DFT results

r2SCAN+U predicts that Tl2CaFe3F12 (C2/m) has a Tl 6s PDOS per atom integrated over occupied states of 1.9, a thallium 6s band centre (filled states only, valence band top at zero) of -4.60 eV, a Tl 6p PDOS per atom integrated over occupied states of 0.3, a thallium 6p band centre (filled states only, valence band top at zero) of -5.13 eV, a Fe 3d PDOS per atom integrated over occupied states of 5.7 and an iron 3d band centre (filled states only, valence band top at zero) of -6.41 eV.